Calculated properties

Within r2SCAN on HSE06 geometries, the complex formed by a Ga vacancy defect and H at an interstitial site in GaN (charge -1, spin 1/2, about C1 symmetry, nucleus: Ga with 4 N at 1.93 to 1.95 Å, 1.93 Å from the atom with the most spin) is found to have an e²qQ/h for ⁶⁹Ga of 11.2 MHz and a Voronoi atomic spin population ρ of -0.006 electrons. Within DD-PBE0 on HSE06 geometries, the complex formed by a N atom occupying an O lattice site and a N atom occupying an O lattice site in monoclinic Ga₂O₃ (charge -1, spin 1/2, on the O site with 3 Ga at a mean 1.87 Å and the O site with 3 Ga at a mean 1.87 Å, about C2h symmetry, nucleus: Ga with 1 N at 1.90 Å and 5 O at 1.97 to 2.15 Å, 1.9 Å from the atom with the most spin, mean of 2 alike) (remark: this charge is never the stable one) is found to have an e²qQ/h for ⁶⁹Ga of -35.7 MHz and a Voronoi atomic spin population ρ of -0.001 electrons. Within DD-PBE0 on HSE06 geometries, the complex formed by a Hf atom occupying an In lattice site and a Zn vacancy defect in InGaZnO₄ (P2/m, #10) (Ga and Zn ordered in rows, charge 0, spin 1/2, on the In site with 6 O at a mean 2.19 Å, about C1 symmetry, nucleus: Ga with 5 O at 1.87 to 2.18 Å, 1.89 Å from the atom with the most spin) (remark: this charge is never the stable one) is found to have an e²qQ/h for ⁶⁹Ga of -10.3 MHz and a Voronoi atomic spin population ρ of -0.009 electrons.